Computed values

[r2SCAN] Ca2InPN4 [Pmn21]: energy of formation = -0.9 eV/atom
[r2SCAN] Ti3SnO8 [Cmmm, No. 65]: energy of formation = -2.9 eV/atom
[r2SCAN] Y4Fe2InGe4 [C2/m]: energy of formation = -0.7 eV/atom
[r2SCAN+rVV10] Ga5As3S3 [Cm]: energy of formation = -0.6 eV/atom
[r2SCAN] WFeSi [F-43m, No. 216]: energy of formation = -0.2 eV/atom
[r2SCAN] Pr2C2Te [C2/c]: energy of formation = -0.9 eV/atom
[r2SCAN] La4ZrN5 [I4, No. 79]: energy of formation = -1.6 eV/atom
[r2SCAN] Ni2InGe [Pmmn, No. 59]: energy of formation = -0.2 eV/atom